First-principles data

compound; space group; system; theory; E_vac − E_F [eV]
La3PSe2(001); Immm; 19.2 Å thick film; DFT (LDA); 2.8